{"compound": "PuNpTlO6", "space_group": "C2/m, No. 12", "method": "r2SCAN+U", "magnetization [T]": 0.20}
{"compound": "UNa3I2Cl6", "space_group": "C2/m, No. 12", "method": "r2SCAN+U", "N_V (300 K) [per cm³]": 1.1e+21, "energy separation to the next valence band of the same spin [eV]": 0.00, "splitting between the highest spin-up and highest spin-down valence states [eV]": 0.01}
{"compound": "PtBeF6", "space_group": "R-3, No. 148", "method": "DFT (r2SCAN)", "heat of formation [eV atom⁻¹]": -2.16}
{"compound": "Hf2ON2", "space_group": "P2_1/m, No. 11", "method": "DFT (r2SCAN)", "m_e* (4° from [100]) [m₀]": 0.31, "b-axis electron effective mass [m₀]": 0.64, "effective mass of electrons at an angle of 4° to the normal of the ab plane [m₀]": 2.3}